DFT results

compound & symmetry & case & measured & method & result \\
\hline
elpasolite K$_2$NaFeF$_6$ & - & - & a = 8.323 Å (elpasolite, X-ray diffraction) & PBE+U & a 8.460 Å \\
TiNbSi$_2$ & Cmmm & (001) biaxial strain, ε = -1.2% & - & DFT-PBEsol & a 3.493 Å; lattice constant b 4.430 Å; unit-cell edge length c 7.601 Å; crystallographic density D$_x$ 5.561 g/cm³; avg. NN distance r$_{NN}$ 2.562 Å; shortest Si–neighbor distance in the first coordination shell 2.543 Å \\